Formula; Symmetry; System; Theory; Remark; Effective mass of electrons [m0]
MgCd2S3; P3m1, No. 156; +3.6% biaxial (0001) strain at constant perpendicular cell length; DFT (PBEsol); doubtful; 0.15
BiIn2LaTe6; Cm, No. 8; -; optB88-vdW; -; 0.29
BeZnSi2P4; I-4, No. 82; -; WC; doubtful; 0.30
Ga2Te2BrI; Cm; -; r2SCAN meta-GGA; doubtful; 0.38
LiBeAs; P6_3/mmc, No. 194; -; r2SCAN meta-GGA; -; 0.29
BaSrTe2; R3m, No. 160; -; DFT-LDA; -; 0.50
In3Ga2Al2P7; I-4m2, No. 119; -; DFT (PBEsol); -; 0.31
Mg4GeSe3S2; Cm, No. 8; -; DFT (PBEsol); doubtful; 0.14